Q: What does r2SCAN give for Ca2GaSnN [P21/m]?
A: The enthalpy of formation is -0.78 eV per atom.

Q: What does r2SCAN+rVV10 give for Ba5As3H [P63/mcm]?
A: The enthalpy of formation is -1.27 eV per atom.

Q: What does r2SCAN give for LaNiGa2 [Cmcm]?
A: The enthalpy of formation is -0.65 eV per atom.

Task: estimate the r2SCAN+rVV10 result for C5H3ClCuNS [P21/c].
Answer: enthalpy of formation -0.02 eV per atom

Q: What does r2SCAN give for Ag$_{3}$PdCa$_{4}$ [P4/mmm, tetragonal]?
A: The enthalpy of formation is -0.38 eV per atom.

Q: What does r2SCAN+U+rVV10 give for Mn(N$_{2}$H$_{5}$)Cl$_{3}$·2H$_{2}$O [P2$_{1}$/c, monoclinic]?
A: The enthalpy of formation is -0.88 eV per atom.

Q: What does r2SCAN+rVV10 give for CeNa$_{2}$KCl$_{8}$ [P2/m, monoclinic]?
A: The enthalpy of formation is -2.01 eV per atom.

Q: What does r2SCAN+rVV10 give for Ga$_{2}$Ba$_{3}$Te$_{6}$ [C2/c, monoclinic]?
A: The enthalpy of formation is -1.32 eV per atom.

Q: What does r2SCAN+U+rVV10 give for Cr$_{2}$K$_{3}$Br$_{9}$ [P6$_{3}$/m, hexagonal]?
A: The enthalpy of formation is -1.42 eV per atom.

Q: What does r2SCAN+rVV10 give for AgCl$_{2}$ [C2/m, monoclinic]?
A: The enthalpy of formation is -0.57 eV per atom.

Q: What does r2SCAN+U give for CoK$_{3}$Rb$_{3}$F$_{8}$ [R-3m, rhombohedral]?
A: The enthalpy of formation is -2.81 eV per atom.

Q: What does r2SCAN+rVV10 give for C$_{5}$H$_{5}$ClNO$_{4}$Re [P2$_{1}$/c, monoclinic]?
A: The enthalpy of formation is -0.58 eV per atom.

Q: What does r2SCAN give for Pt$_{5}$B$_{2}$ [C2/c, monoclinic]?
A: The enthalpy of formation is -0.22 eV per atom.

Task: estimate the r2SCAN result for Ti$_{6}$CON [P4$_{2}$nm, tetragonal].
Answer: enthalpy of formation -1.41 eV per atom

Task: estimate the r2SCAN result for PaIrSi2 [Cmcm].
Answer: enthalpy of formation -0.90 eV per atom

Q: What does r2SCAN give for PdFeSrP [P4/nmm, tetragonal]?
A: The enthalpy of formation is -0.65 eV per atom.

Q: What does r2SCAN give for ZnRuNb$_{6}$ [I4/mmm, tetragonal]?
A: The enthalpy of formation is -0.08 eV per atom.

Task: estimate the r2SCAN result for SnMgF$_{6}$ [P312, trigonal].
Answer: enthalpy of formation -3.15 eV per atom

Task: estimate the r2SCAN+rVV10 result for Rb3Pb2NpS6 [C2/m].
Answer: enthalpy of formation -1.28 eV per atom

Q: What does r2SCAN+rVV10 give for TaW2Se4S2 [R3m]?
A: The enthalpy of formation is -0.81 eV per atom.

Task: estimate the r2SCAN+rVV10 result for ZrRbCsCl$_{6}$ [P-31c, trigonal].
Answer: enthalpy of formation -2.29 eV per atom

Q: What does r2SCAN give for SiPO$_{5}$H [C2/c, monoclinic]?
A: The enthalpy of formation is -2.33 eV per atom.

Q: What does r2SCAN give for CaSrF$_{4}$ [P4/mmm, tetragonal]?
A: The enthalpy of formation is -4.23 eV per atom.

Q: What does r2SCAN give for AuRhMg$_{2}$ [Fm-3m, cubic]?
A: The enthalpy of formation is -0.56 eV per atom.

Task: estimate the r2SCAN result for Sc5FeCu4 [P4/mmm].
Answer: enthalpy of formation -0.20 eV per atom

Task: estimate the r2SCAN result for Ru2Si2Sm [I4/mmm].
Answer: enthalpy of formation -0.97 eV per atom

Q: What does r2SCAN give for Pd$_{2}$YF$_{11}$ [I4/mcm, tetragonal]?
A: The enthalpy of formation is -2.23 eV per atom.

Q: What does r2SCAN give for ZnAu$_{2}$SrSi [I-4m2, tetragonal]?
A: The enthalpy of formation is -0.52 eV per atom.

Task: estimate the r2SCAN result for Li2GeSe3 [Cc].
Answer: enthalpy of formation -0.90 eV per atom

Q: What does r2SCAN+rVV10 give for AgTeSe4 [P2/c]?
A: The enthalpy of formation is 0.07 eV per atom.

Q: What does r2SCAN+U give for Fe$_{3}$CrV$_{2}$P$_{6}$O$_{24}$ [P1, triclinic]?
A: The enthalpy of formation is -2.33 eV per atom.

Q: What does r2SCAN give for Ir$_{5}$Rh$_{6}$Fe [Immm, orthorhombic]?
A: The enthalpy of formation is -0.04 eV per atom.